Q: What does DFT-PBE give for manganese antimonide (11-20) (P6₃/mmc) (6.0 Å thick film) (remark: doubtful: it includes the strain energy of another functional's geometry)?
A: The specific surface energy is 0.92 J m⁻².

Task: estimate the GFN1-xTB (tight binding) result for gallium at the silicon position (site 5 of 7) in MoSi₇C₈ (R3m) (3.57% Ga substitution) (remark: doubtful: the average over energy may be far from the value at the Fermi level itself, and can even change the other way).
Answer: density of electronic states g(E) within roughly 0.4 eV on either side of the Fermi level 0.120 states/eV per atom

Experiment gives Si3N4 (amorphous) a band gap of 5.0 eV (298 K).
Task: estimate the PBE+D3(BJ) result for beta-Si3N4 (P63/m).
Answer: theoretical largest E_g near the Fermi energy 4.146 eV and theoretical HOMO-LUMO gap 4.146 eV

Q: What does DFT-PBEsol give for a neutral aluminum monovacancy (site 2 of 5) in GaAl₇N₈ (Pmm2) (supercell size: 32 atoms)?
A: The average outward displacement of the defect's nearest neighbors is 0.236 Å and the maximum atomic displacement in the host lattice is 0.241 Å.